Within MEAM (force field), Fe$_{2}$Pt$_{3}$ (space group Fdd2) is found to have a bulk modulus K of 233 GPa.